Simulation summary

When the BiLaO₃(010) surface (#14) (6.3-Å-thick slab) is calculated with r2SCAN, the surface energy σ is 0.38 J/m^2.